DFT results

tetragonal Ir4FeMn [P4/mmm], double counting: fixed, kelvin: 600 by PBEsol+DMFT at 600 K with a fixed double counting, paramagnetic -> calculated paramagnetic-phase band gap from dynamical mean-field theory 0.0 eV, largest persistent on-site moment along one axis in the paramagnetic DMFT solution 3.1 μ_B, highest DMFT-calculated instantaneous local moment along the quantization axis 3.36 μ_B
tetragonal Ni2MgC [P4/mmm], double counting: fixed, kelvin: 600 by PBEsol+DMFT at 600 K with a fixed double counting, paramagnetic -> calculated paramagnetic-phase band gap from dynamical mean-field theory 0.0 eV, effective mass enhancement from dynamical mean-field theory 1.3, Sommerfeld parameter γ per f.u. in dynamical mean-field theory (DMFT) 14.9 mJ/(mol K²), largest persistent on-site moment along one axis in the paramagnetic DMFT solution 0.1 μ_B, highest DMFT-calculated instantaneous local moment along the quantization axis 1.02 μ_B
FeNiP [P-62m], double counting: fixed, kelvin: 600 by PBEsol+DMFT at 600 K with a fixed double counting, paramagnetic -> calculated paramagnetic-phase band gap from dynamical mean-field theory 0.0 eV, effective mass enhancement from dynamical mean-field theory 2.1, Sommerfeld parameter γ per f.u. in dynamical mean-field theory (DMFT) 27.5 mJ/(mol K²), largest persistent on-site moment along one axis in the paramagnetic DMFT solution 0.8 μ_B, highest DMFT-calculated instantaneous local moment along the quantization axis 1.79 μ_B
B2 TiNi [Pm-3m], double counting: fixed, kelvin: 600 by PBEsol+DMFT at 600 K with a fixed double counting, paramagnetic -> calculated paramagnetic-phase band gap from dynamical mean-field theory 0.0 eV, effective mass enhancement from dynamical mean-field theory 1.3, Sommerfeld parameter γ per f.u. in dynamical mean-field theory (DMFT) 8.0 mJ/(mol K²), largest persistent on-site moment along one axis in the paramagnetic DMFT solution 0.2 μ_B, highest DMFT-calculated instantaneous local moment along the quantization axis 1.65 μ_B [expt.: TiNi (austenite, Pm-3m): band gap = 0 eV (metallic, no gap)]
cubic perovskite CrSrO3 [Pm-3m], double counting: following, kelvin: 600 by PBEsol+DMFT at 600 K, paramagnetic -> calculated paramagnetic-phase band gap from dynamical mean-field theory 0.0 eV, effective mass enhancement from dynamical mean-field theory 3.2, Sommerfeld parameter γ per f.u. in dynamical mean-field theory (DMFT) 25.6 mJ/(mol K²), largest persistent on-site moment along one axis in the paramagnetic DMFT solution 1.7 μ_B, highest DMFT-calculated instantaneous local moment along the quantization axis 2.27 μ_B
CoCrO(PO4) [C2/c], double counting: following, kelvin: 600 by PBEsol+DMFT at 600 K, paramagnetic -> calculated paramagnetic-phase band gap from dynamical mean-field theory 2.8 eV, largest persistent on-site moment along one axis in the paramagnetic DMFT solution 2.9 μ_B, highest DMFT-calculated instantaneous local moment along the quantization axis 3.05 μ_B
orthorhombic CoNaKN [Pmmm], double counting: following, kelvin: 600 by PBEsol+DMFT at 600 K, paramagnetic -> calculated paramagnetic-phase band gap from dynamical mean-field theory 0.0 eV, largest persistent on-site moment along one axis in the paramagnetic DMFT solution 1.7 μ_B, highest DMFT-calculated instantaneous local moment along the quantization axis 1.99 μ_B
ScCrFeSi2 [P4/nmm], double counting: fixed, kelvin: 600 by PBEsol+DMFT at 600 K with a fixed double counting, paramagnetic -> calculated paramagnetic-phase band gap from dynamical mean-field theory 0.0 eV, effective mass enhancement from dynamical mean-field theory 2.1, Sommerfeld parameter γ per f.u. in dynamical mean-field theory (DMFT) 30.6 mJ/(mol K²), local magnetic moment at long times in dynamical mean-field theory 1.4 μ_B, DMFT local moment μ_loc (instantaneous) 2.42 μ_B